At the r²SCAN ΔSCF on r²SCAN+rVV10 geometries level, an N atom (in Cl2H3N2Si; bonded to 2 H and N; accepting an H bond from N, donating an H bond to N) of the adsorbed product of the step N-SiCl3* + N2H4 → N-SiCl2(NHNH2)* + HCl (earlier: SiCl4 binds at N-H and loses Cl as HCl) on β-Si₃N₄(0001) termination carrying 6.0 NH₂ + 6.0 NH per nm² (adsorption density 0.67 nm⁻²) (remark: its lab check passed, but had no case like this; the product may have lower forms) shows a N 1s core ionization energy (relative to the vacuum level of the surface with no adsorbate, calibrated using one experimental peak) of 404.49 eV, a N 1s chemical shift referenced to the substrate's own N 1s line of 4.07 eV, a N 1s BE shift from the substrate line (initial-state part only) of 2.61 eV and a final-state term of ΔEB(N 1s) relative to the substrate peak of 1.46 eV. At the HSE06 ΔSCF on r²SCAN+rVV10 geometries level, an N atom (in N2, which has no bond to the surface; bonded to N; one of 2 alike) of reacted N2O (split into N2 (with no bond to the surface) and O (on Si)) on Si(110) slab with every first-layer Si singly terminated by H (adsorption density 0.80 nm⁻²) (remark: other products may be lower; less sure, as electrons probably drifted into a level that the hole pulls down; a charge-transfer final state, so the main line may lie higher) shows a N 1s core ionization energy (relative to the vacuum level of the surface with no adsorbate, calibrated using one experimental peak) of 406.42 eV. At the PBEsol ΔSCF on r²SCAN+rVV10 geometries level, an N atom (in C12H33HfN4; bonded to 2 C and Hf; one of 2 alike) of reacted Hf(NEtMe)4 (turned into C12H33HfN4 (with H from the slab, on Hf and O)) on hydroxylated monoclinic HfO2(-111), with 2.3 terminal OH, 2.3 bridging OH and 2.3 H2O per nm² (coverage 0.76 per nm²) (remark: its lab check passed, but had no case like this; other products may be lower) shows a N 1s core ionization energy (relative to the vacuum level of the surface with no adsorbate, calibrated using one experimental peak) of 402.46 eV. At the PBEsol ΔSCF on r²SCAN+rVV10 geometries level, an N atom (in a molecule with no bond to the surface; bonded to 2 H and N; accepting an H bond from O) of intact adsorbed N2H4 on α-cristobalite SiO2(101) with 2.4 OSiMe3 and 2.4 OH per nm² (coverage 0.61 per nm²) (remark: its lab check passed, but had no case like this; one of several forms of this termination) shows a N 1s core ionization energy (relative to the vacuum level of the surface with no adsorbate, calibrated using one experimental peak) of 404.98 eV. At the HSE06 ΔSCF on r²SCAN+rVV10 geometries level, an N atom (bonded to N) of intact adsorbed N2O on bare m-ZrO₂(-111) surface (adsorption density 0.75 nm⁻²) (remark: its lab check passed, but had no case like this; less sure, as electrons probably drifted into a level that the hole pulls down) shows a N 1s core ionization energy (relative to the vacuum level of the surface with no adsorbate, calibrated using one experimental peak) of 407.78 eV. At the r²SCAN ΔSCF on r²SCAN+rVV10 geometries level, a surface N atom (bonded to 3 Al, and to B of the adsorbate; level with the adsorbate-free surface's top heavy atom) beside reacted B2H6 (rearranged) on clean AlN(10-10) slab (adsorption density 1.08 nm⁻²) (remark: its lab check passed, but had no case like this; other products may be lower) shows a N 1s core ionization energy (relative to the vacuum level of the surface with no adsorbate, calibrated using one experimental peak) of 401.66 eV, a N 1s chemical shift referenced to the substrate's own N 1s line of 0.55 eV, a N 1s BE shift from the substrate line (initial-state part only) of 0.11 eV and a final-state term of ΔEB(N 1s) relative to the substrate peak of 0.44 eV.